DFT results

* CrP4O11 [P21/c]: r2SCAN+U magnetisation 0.22 T